DFT results

## MgAl2Se4 (Ima2), C2 order
B1WC results
remark: doubtful: it includes the strain energy of another functional's geometry
energy relative to the P-42m ordering: 30.02 meV atom⁻¹

## LiAg2TaSe4 (C2)
r2SCAN results
energy relative to the P-42m ordering: 193.5 meV atom⁻¹